Computed values

tetragonal HfNiIrGa (I-4m2)
functional: r2SCAN
bulk elastic modulus: 201 GPa

rhombohedral CaPdCuAl (R3m)
functional: r2SCAN
real permittivity ε′ at 633 nm: -8.0
imaginary permittivity ε″ at 633 nm: 3.7